Mg₃Cu₈Zn (R3m) was studied in r2SCAN meta-GGA, where its DOS at the Fermi level equals 0.38 per eV per atom.
Within r2SCAN+U+rVV10, Cs₃TlV₂Cl₉ (C2/m) is found to have a max. atomic-sphere spin moment m_s of 2.11 Bohr magnetons.
Within r2SCAN+rVV10, C₂₂H₈I₂O₂ (P2₁/c) is found to have a magnitude of C_Q(I) of 1861 MHz and a highest pure quadrupole resonance frequency of iodine of 556 MHz.
In₂GaNpCl₆ (R3) was studied in r2SCAN+rVV10, where its first-neighbor distance r(Np–Cl) equals 2.74 angstrom, its first-neighbor distance r(Ga–Cl) equals 2.95 angstrom and its first-neighbor distance r(In–Cl) equals 2.99 angstrom.
Rb₄AsCl (I4₁/amd) was studied in r2SCAN+rVV10, where its magnitude of C_Q(As) equals 8.87 MHz, its highest pure quadrupole resonance frequency of arsenic equals 4.43 MHz, its EFG tensor eigenvalue V_zz for Cl equals 0.22 ×10²¹ V/m², its Cl quadrupolar asymmetry parameter η_Q equals 0.00, its magnitude of C_Q(Cl) equals 0.425 MHz and its highest pure quadrupole resonance frequency of chlorine equals 0.212 MHz.
LaAl₆ (P4/nbm) was studied in r2SCAN meta-GGA, where its calculated density equals 3.47 g/cm3.
Sr2CaTe3 (Immm) was studied in r2SCAN+rVV10, where its electron effective mass m* equals 0.36 mₑ.
Within r2SCAN meta-GGA, Pd5Zn2 (C2/c) is found to have a heat of formation of -0.38 eV per atom.
Within r2SCAN meta-GGA, Fe₂Pt₃Au (P4/mmm) is found to have a Fe atomic magnetic moment μ(Fe) of 3.33 Bohr magnetons.
Within r2SCAN meta-GGA, PuWN₃ (R3c) is found to have an EFG tensor eigenvalue V_zz for W of 16.4 ×10²¹ V/m², a W quadrupolar asymmetry parameter η_Q of 0.27, an EFG tensor eigenvalue V_zz for N of -2.69 ×10²¹ V/m², a N quadrupolar asymmetry parameter η_Q of 0.15, a magnitude of C_Q(N) of 1.33 MHz and a highest pure quadrupole resonance frequency of nitrogen of 1.05 MHz.
La2Zn4SnGe3 (P-4m2) was studied in r2SCAN meta-GGA, where its PDOS(E_F) of lanthanum 5d orbitals per eV per atom of La equals 0.52, its PDOS(E_F) of lanthanum 4f orbitals per eV per atom of La equals 0.16, its PDOS(E_F) of zinc 3d orbitals per eV per atom of Zn equals 0.008, its PDOS(E_F) of tin 5s orbitals per eV per atom of Sn equals 0.053, its PDOS(E_F) of tin 5p orbitals per eV per atom of Sn equals 0.25 and its PDOS(E_F) of germanium 4s orbitals per eV per atom of Ge equals 0.040.
Ti₄Ga₂CN (P3̄m1) was studied in r2SCAN meta-GGA, where its interband contribution to ε_2 at 3 eV equals 14 and its interband contribution to ε_2 at 5 eV equals 13.
Cu₂O (Fd3̄m) was studied in r2SCAN meta-GGA, where its 3d orbital population per Cu atom (occupied states) equals 9.6, its VBM-referenced center of mass of the occupied Cu 3d partial DOS equals -1.72 eV, its 2p orbital population per O atom (occupied states) equals 5.2 and its VBM-referenced center of mass of the occupied O 2p partial DOS equals -6.17 eV.
Ba₂AgGa₃Al₄ (P4̄m2) was studied in r2SCAN meta-GGA, where its EFG tensor eigenvalue V_zz for Ba equals -3.89 ×10²¹ V/m², its Ba quadrupolar asymmetry parameter η_Q equals 0.76, its magnitude of C_Q(Ba) equals 22.2 MHz, its highest pure quadrupole resonance frequency of barium equals 12.1 MHz, its EFG tensor eigenvalue V_zz for Ag equals -5.09 ×10²¹ V/m² and its Ag quadrupolar asymmetry parameter η_Q equals 0.00.
LiPaCS (R3̄m) was studied in r2SCAN meta-GGA, where its hole effective mass in the ab plane equals 0.82 mₑ.
Within r2SCAN meta-GGA, Sr₂Rh₄InAs₃ (P4̄m2) is found to have a magnitude of C_Q(In) of 179 MHz and a highest pure quadrupole resonance frequency of indium of 29.8 MHz.